formula; system; method; remark; Eth (thermochemical, 0 K) [eV]
gas-phase dissociative ionization e⁻ + Et2O → OEt + C2H5⁺ + 2 e⁻; parent molecule: diethyl ether; CCSD(T)//ωB97X-D3(BJ); a structure keeps a stray imaginary mode; 11.71
electron-induced dipolar dissociation of gaseous LuOF into O⁻ and LuF⁺; -; r2SCAN-D4//ωB97X-D3(BJ); not checked against measurements; 11.06
electron-impact dissociative attachment of ZrHCl3 gas forming ZrHCl2 and Cl⁻; -; PBE0-D3(BJ)//ωB97X-D3(BJ); not checked against measurements; 1.54
gas-phase ion-pair formation e⁻ + ZnMe(NiPr2) → ZnMe⁻ + NiPr2⁺ (rearranged) + e⁻; -; PBE0-D3(BJ)//ωB97X-D3(BJ); not checked against measurements; 7.36
the gas-phase ion-pair formation e⁻ + CuCp(thf) → CuCp⁻ + THF⁺ + e⁻; thf: tetrahydrofuran; B2GP-PLYP-D3(BJ)//ωB97X-D3(BJ); "not checked against measurements; a structure keeps a stray imaginary mode"; 9.72
the gas-phase ion-pair formation e⁻ + RhF(CO)2 → Rh(CO)2⁺ + F⁻ + e⁻; -; r2SCAN-D4//ωB97X-D3(BJ); "not checked against measurements; a ground state's spin is unsure"; 9.29
electron-impact ion-pair formation from gas-phase Mo(PF3) giving Mo⁺ + PF3⁻; -; ωB97M-V//ωB97X-D3(BJ); "not checked against measurements; a ground state's spin is unsure"; 7.32
the gas-phase dissociative electron attachment e⁻ + ReO2(OH) → ReO2 + OH⁻; -; r2SCAN-D4//ωB97X-D3(BJ); not checked against measurements; 3.56